Calculated properties

Pt1 Ta1, (110)-cut slab, thickness ≈ 9 Å, indexed as {11-22} in the underlying hexagonal cell, Pd substituted for the outermost Pt by SOGGA => mean density of states in a window of roughly ±0.2 eV centred on E_F 0.792 states/eV per atom